Simulation summary

Pt/Ir(111) (single adatom, 3% biaxial tensile strain) by r2SCAN+rVV10 → distance to the nearest Ir atom (at the easiest hop's saddle) 2.47 Å, height above the clean surface's outermost atom (at the easiest hop's saddle) 1.93 Å, Bader charge (at the easiest hop's saddle) -0.18 e, magnitude of its Hirshfeld spin moment (at the easiest hop's saddle) 0.00 μB